Task: estimate the HSE06 on r²SCAN geometries result for an O atom (bonded to 2 Ga and 2 Zn; 3.89 Å from the defect) at an O vacancy with one H 2.0 Å away (charge -1; as H on metal; the missing O was bonded to 3 Ga; the metals nearest to the vacant site are Ga at 1.2 Å, Ga at 1.5 Å, Ga at 2.9 Å, Ga at 3.3 Å and Ga at 3.5 Å) in amorphous oxide of Ga and Zn in the atomic ratio 5:1 (remark: such values missed their lab check; a learned potential made the glass; metals trap two of the electrons; includes a lasting rearrangement of the glass).
Answer: quadrupole coupling C_Q of ¹⁷O 4.63 MHz

Task: estimate the r2SCAN meta-GGA result for an O atom (bonded to 1 In and 2 Ga; 2.42 Å from the defect) at an O vacancy (charge 0; the missing O was bonded to 2 In and 1 Ga; nearest metals Ga at 1.5 Å, In at 1.7 Å, In at 2.5 Å, Ga at 2.8 Å and Zn at 3.1 Å) in amorphous In-Ga-Zn oxide (In:Ga:Zn = 2:3:1) (remark: such values missed their lab check; a learned potential made the glass).
Answer: quadrupole coupling C_Q of ¹⁷O 5.72 MHz and field-gradient asymmetry η 0.74

Task: estimate the HSE06 on r²SCAN geometries result for an O atom (bonded to 3 In at 2.04 to 2.06 Å) in amorphous In-Zn oxide (In:Zn = 2:1) (defect-free, quenched sample 7) (remark: such values missed their lab check; a learned potential made the glass).
Answer: quadrupole coupling C_Q of ¹⁷O 5.20 MHz

Task: estimate the HSE06 on r²SCAN geometries result for an O atom (neighbours Ga at 1.86 Å (which has 4 O), Ga at 1.87 Å (4 O), Ga at 1.88 Å (4 O); 3.59 Å from the defect) at an O vacancy holding one H (charge +1; as H on metal; the missing O was bonded to 2 Ga and 1 Zn; nearest metals Zn at 1.7 Å, Ga at 1.8 Å, Ga at 3.1 Å, Ga at 3.3 Å and Ga at 3.3 Å) in amorphous oxide of Ga and Zn in the atomic ratio 2:1 (remark: such values missed their lab check; a learned potential made the glass).
Answer: quadrupole coupling C_Q of ¹⁷O 5.82 MHz and field-gradient asymmetry η 0.16

Task: estimate the r2SCAN meta-GGA result for an O atom (bonded to 1 In, 1 Ga and 2 Zn; 3.19 Å from the defect) at an O vacancy holding one H (charge +1; as H on metal; the missing O was bonded to 2 In, 1 Ga and 1 Zn; nearest metals Ga at 1.7 Å, In at 2.2 Å, In at 2.5 Å, Zn at 2.5 Å and Ga at 3.2 Å) in a-In–Ga–Zn–O with cation ratio In:Ga:Zn = 2:1:3 (remark: such values missed their lab check; a learned potential made the glass).
Answer: quadrupole coupling C_Q of ¹⁷O 1.80 MHz and field-gradient asymmetry η 0.82

Q: What does LAK on r²SCAN geometries give for an O atom (bonded to 4 Zn; 2.48 Å from the defect) at an O vacancy (charge +2; the missing O was bonded to 4 Zn; nearest metals Zn at 1.9 Å, Zn at 2.1 Å, Zn at 2.4 Å, Zn at 3.0 Å and Zn at 3.3 Å) in amorphous oxide of Ga and Zn in the atomic ratio 1:2 (remark: such values missed their lab check; a learned potential made the glass)?
A: The quadrupole coupling C_Q of ¹⁷O is -1.63 MHz.

Task: estimate the r2SCAN meta-GGA result for an O atom (of a hydroxyl; neighbours Ga at 1.87 Å (which has 5 O), In at 2.19 Å (6 O); H at 1.040 Å; 1.04 Å from the defect) at interstitial H (charge +1; as a hydroxyl; nearest metals Ga at 2.3 Å, Ga at 2.5 Å, In at 2.5 Å, Ga at 2.6 Å and Ga at 3.0 Å) in amorphous oxide of In and Ga in the atomic ratio 1:5 (remark: such values missed their lab check; a learned potential made the glass; the sign means little, as η is near 1).
Answer: quadrupole coupling C_Q of ¹⁷O -3.17 MHz and field-gradient asymmetry η 0.89

Q: What does r2SCAN meta-GGA give for an O atom (bonded to 3 Ga; 3.95 Å from the defect) (the higher in coupling of 2 such) at interstitial H (charge +1; as a hydroxyl; nearest metals Ga at 2.4 Å, Ga at 2.5 Å, Ga at 2.7 Å, Ga at 3.0 Å and Ga at 3.5 Å) in amorphous Ga₂O₃ (a-Ga₂O₃) (remark: such values missed their lab check; a learned potential made the glass; includes a lasting rearrangement of the glass)?
A: The quadrupole coupling C_Q of ¹⁷O is 5.35 MHz and the field-gradient asymmetry η is 0.45.

Q: What does LAK on r²SCAN geometries give for an O atom (bonded to 2 In and 1 Ga; 2.92 Å from the defect) at an O vacancy (charge +2; the missing O was bonded to 2 In and 1 Ga; nearest metals In at 2.2 Å, In at 2.3 Å, Ga at 2.8 Å, Ga at 3.3 Å and Ga at 3.5 Å) in amorphous oxide of In and Ga in the atomic ratio 1:2 (remark: such values missed their lab check; a learned potential made the glass; includes a lasting rearrangement of the glass)?
A: The quadrupole coupling C_Q of ¹⁷O is 5.79 MHz.

Q: What does HSE06 on r²SCAN geometries give for an O atom (neighbours Zn at 2.08 Å (which has 4 O), In at 2.15 Å (6 O), In at 2.18 Å (6 O), In at 2.23 Å (6 O); 2.7 Å from the defect) at an O vacancy (charge +2; the missing O was bonded to 1 Ga and 3 Zn; nearest metals Zn at 2.4 Å, Zn at 2.5 Å, Zn at 2.6 Å, Ga at 2.7 Å and In at 3.1 Å) in a-In–Ga–Zn–O with cation ratio In:Ga:Zn = 3:2:1 (remark: such values missed their lab check; a learned potential made the glass)?
A: The quadrupole coupling C_Q of ¹⁷O is -2.36 MHz and the field-gradient asymmetry η is 0.21.

Q: What does LAK on r²SCAN geometries give for an O atom (bonded to 2 In and 1 Ga; to 3 In and 1 Ga without the defect; 3.26 Å from the defect) at an O vacancy holding one H (charge -1; as H on metal; the missing O was bonded to 4 In; nearest metals In at 2.0 Å, In at 2.2 Å, In at 2.4 Å, In at 2.6 Å and Ga at 3.4 Å) in amorphous oxide of In and Ga in the atomic ratio 2:1 (remark: such values missed their lab check; a learned potential made the glass; it may ionize in a larger cell; metals trap two of the electrons, and in HSE06 such forms are almost never as stable as charge +1; includes a lasting rearrangement of the glass)?
A: The quadrupole coupling C_Q of ¹⁷O is 4.62 MHz.

Task: estimate the r2SCAN meta-GGA result for an O atom (bonded to 2 In and 2 Zn; 3.00 Å from the defect) at an O vacancy (charge 0; the missing O was bonded to 2 In and 2 Zn; nearest metals In at 1.5 Å, Zn at 1.9 Å, Zn at 2.4 Å, In at 2.5 Å and Zn at 2.9 Å) in amorphous In-Zn oxide (In:Zn = 1:2) (remark: such values missed their lab check; a learned potential made the glass; includes a lasting rearrangement of the glass).
Answer: quadrupole coupling C_Q of ¹⁷O -2.48 MHz and field-gradient asymmetry η 0.08

Task: estimate the HSE06 on r²SCAN geometries result for an O atom (neighbours In at 2.10 Å (which has 6 O), In at 2.15 Å (6 O), In at 2.18 Å (5 O), In at 2.45 Å (6 O); 2.57 Å from the defect) at interstitial H (charge -1; as H on metal; nearest metals In at 1.9 Å, In at 2.0 Å, In at 2.8 Å, In at 3.3 Å and In at 3.6 Å) in amorphous In₂O₃ (a-In₂O₃) (remark: such values missed their lab check; a learned potential made the glass; usually not the lowest form at this charge).
Answer: quadrupole coupling C_Q of ¹⁷O 3.42 MHz and field-gradient asymmetry η 0.71

Task: estimate the r2SCAN meta-GGA result for an O atom (bonded to 2 In and 1 Ga at 1.85 to 2.12 Å) in a-In–Ga–Zn–O with cation ratio In:Ga:Zn = 3:1:1 (defect-free, quenched sample 7) (remark: such values missed their lab check; a learned potential made the glass).
Answer: quadrupole coupling C_Q of ¹⁷O 4.21 MHz and field-gradient asymmetry η 0.12

Q: What does r2SCAN meta-GGA give for an O atom (bonded to 3 In and 1 Ga; 3.87 Å from the defect) at an O vacancy with one H 3.7 Å away (charge -1; as H on metal; the missing O was bonded to 2 In and 2 Zn; the metals nearest to the vacant site are Zn at 1.8 Å, In at 2.0 Å, Zn at 2.3 Å, In at 2.7 Å and In at 3.4 Å) in amorphous In-Ga-Zn oxide (In:Ga:Zn = 5:1:6) (remark: such values missed their lab check; a learned potential made the glass; it may ionize in a larger cell; metals trap two of the electrons, and in HSE06 such forms are almost never as stable as charge +1)?
A: The quadrupole coupling C_Q of ¹⁷O is -1.76 MHz and the field-gradient asymmetry η is 0.58.

Q: What does r2SCAN meta-GGA give for an O atom (bonded to 2 Ga and 1 Zn at 1.86 to 1.97 Å) in amorphous Ga-Zn oxide (Ga:Zn = 1:1) (defect-free, quenched sample 6) (remark: such values missed their lab check; a learned potential made the glass)?
A: The quadrupole coupling C_Q of ¹⁷O is 5.22 MHz and the field-gradient asymmetry η is 0.45.

Q: What does LAK on r²SCAN geometries give for an O atom (bonded to 2 In and 2 Zn; 3.78 Å from the defect) at an O vacancy with one H 2.6 Å away (charge -1; as H on metal; the missing O was bonded to 2 In and 2 Zn; the metals nearest to the vacant site are In at 1.6 Å, In at 2.0 Å, Zn at 2.2 Å, Zn at 2.3 Å and Ga at 3.4 Å) in amorphous InGaZnO4 of low density (5.24 g/cm³) (remark: such values missed their lab check; a learned potential made the glass; metals trap two of the electrons, and in HSE06 such forms are almost never as stable as charge +1)?
A: The quadrupole coupling C_Q of ¹⁷O is 1.62 MHz.

Q: What does LAK on r²SCAN geometries give for an O atom (bonded to 3 In; to 4 In without the defect; 3.52 Å from the defect) at an O vacancy (charge +2; the missing O was bonded to 3 In; nearest metals In at 1.9 Å, In at 2.1 Å, In at 3.0 Å, In at 3.6 Å and In at 3.7 Å) in amorphous oxide of In and Zn in the atomic ratio 5:1 (remark: such values missed their lab check; a learned potential made the glass; includes a lasting rearrangement of the glass)?
A: The quadrupole coupling C_Q of ¹⁷O is 4.29 MHz.

Q: What does r2SCAN meta-GGA give for an O atom (bonded to 1 Ga and 3 Zn; 3.29 Å from the defect) at interstitial H (charge -1; as a hydroxyl; nearest metals Zn at 2.4 Å, Ga at 2.4 Å, Ga at 2.6 Å, Ga at 2.8 Å and Zn at 3.1 Å) in a-In–Ga–Zn–O with cation ratio In:Ga:Zn = 1:3:6 (remark: such values missed their lab check; a learned potential made the glass; metals trap two of the electrons, and in HSE06 such forms are almost never as stable as charge +1)?
A: The quadrupole coupling C_Q of ¹⁷O is 2.51 MHz and the field-gradient asymmetry η is 0.62.

Q: What does HSE06 on r²SCAN geometries give for an O atom (bonded to 2 In and 3 Zn at 2.10 to 2.41 Å) in amorphous oxide of In and Zn in the atomic ratio 1:5 (defect-free, quenched sample 6) (remark: such values missed their lab check; a learned potential made the glass)?
A: The quadrupole coupling C_Q of ¹⁷O is 1.51 MHz.

Q: What does HSE06 on r²SCAN geometries give for an O atom (neighbours Ga at 1.90 Å (which has 4 O), Zn at 1.92 Å (4 O), Ga at 1.95 Å (5 O), Zn at 2.40 Å (4 O); 2.44 Å from the defect) at interstitial H (charge -1; as H on metal; nearest metals Ga at 1.7 Å, Zn at 1.9 Å, Zn at 2.6 Å, Ga at 3.1 Å and Ga at 3.3 Å) in amorphous In-Ga-Zn oxide (In:Ga:Zn = 1:4:1) (remark: such values missed their lab check; a learned potential made the glass; usually not the lowest form at this charge)?
A: The quadrupole coupling C_Q of ¹⁷O is 4.69 MHz and the field-gradient asymmetry η is 0.47.

Task: estimate the HSE06 on r²SCAN geometries result for an O atom (bonded to 1 In and 2 Ga; 2.58 Å from the defect) at an O vacancy holding two H (charge +2; as one H on metal and a hydroxyl; the missing O was bonded to 3 Ga; nearest metals Ga at 1.9 Å, Ga at 2.0 Å, Ga at 2.4 Å, In at 3.3 Å and Ga at 3.3 Å) in amorphous In-Ga oxide (In:Ga = 1:1) (remark: such values missed their lab check; a learned potential made the glass).
Answer: quadrupole coupling C_Q of ¹⁷O 6.13 MHz